Computed values

C dangling bond (three Si back bonds) near the interface of SiO2 with the polar faces of 4H-SiC, 0.8 Å into the 4H-SiC from interface 2, the C face, (000-1), of 4H-SiC against SiO2, total charge +1, reaction: C-H → bare C + H in a nearby bond by HSE06 + transition-state theory with a kT/h prefactor (remark: one path at one site in one model; the products have a lower arrangement; this method missed its lab check) => log10 of the zero-point-corrected reverse rate per second (at 125 °C) 6.6, log10 of the zero-point-corrected reverse rate per second (at 400 °C) 9.4
Si₂Ge-back-bonded Ge dangling bond near the interface of SiO2 with strain-free Si0.5Ge0.5(001), 0.9 Å into the Si0.5Ge0.5 from interface 1, total charge 0, reaction: Ge-H → H in one of that atom's back bonds by HSE06 + transition-state theory with a kT/h prefactor (remark: one path at one site in one model; the products have a lower arrangement; this method missed its lab check) => log10 of the zero-point-corrected reverse rate per second (at 125 °C) 10.0, log10 of the zero-point-corrected reverse rate per second (at 400 °C) 11.4
an O vacancy near the interface of GeO2 on Ge(001) (model 2), 1.5 Å into the Ge from interface 1, total charge 0, reaction: Ge-Ge + H2O → Ge-OH + H-Ge by RPBE + transition-state theory with a kT/h prefactor (remark: one path at one site in one model; the products have a lower arrangement; not checked against measurements) => log10 of the zero-point-corrected reverse rate per second (at 125 °C) 6.9, log10 of the zero-point-corrected reverse rate per second (at 400 °C) 9.6
a regular Si-O bond near the interface of SiO2 on relaxed Si0.25Ge0.75(001), 0.4 Å into the Si0.25Ge0.75 from interface 1, total charge 0, reaction: Si-O + H2 → Si-H + H-O by r²SCAN + transition-state theory with a kT/h prefactor (remark: one path at one site in one model; the products have a lower arrangement; not checked against measurements) => log10 of the zero-point-corrected reverse rate per second (at 125 °C) 3.9, log10 of the zero-point-corrected reverse rate per second (at 400 °C) 7.8